Computed values

Task: estimate the TASK result for an O vacancy with added NH near the a-SiO₂/a-InGaZnO₄ interface (3.3 angstroms inside the InGaZnO₄ (amorphous) from interface 1) (remark: one site in one model; a metastable level in HSE06; the glass itself may hold the carrier; the passivant doesn't stay bonded at the defect; includes a wider rearrangement of the stack; an unsure charge correction; the same calculation in HSE06 missed its lab check).
Answer: transition level above valence band of amorphous InGaZnO4 (+4/+3) 0.77 eV and transition level above valence band of amorphous InGaZnO4 (+3/+2) 0.51 eV

Q: What does HSE06 give for Hf on Ga's site with added H near the interface of amorphous Al2O3 on amorphous InGaZnO4 (3.8 Å into the amorphous InGaZnO4 from interface 1) (remark: one site in one model; one charge is only metastable; the glass itself may hold the carrier; includes a wider rearrangement of the stack; this method missed its lab check)?
A: The transition level above valence band of amorphous InGaZnO4 (+2/0) is 3.37 eV.

Q: What does TASK give for an O vacancy with added S near the interface of amorphous HfO2 on amorphous InGaZnO4 (0.8 Å into the amorphous InGaZnO4 from interface 1) (remark: one site in one model; one charge is only metastable; the glass itself may hold the carrier; includes a wider rearrangement of the stack; the same calculation in HSE06 missed its lab check)?
A: The transition level above valence band of amorphous InGaZnO4 (+2/+1) is 2.55 eV.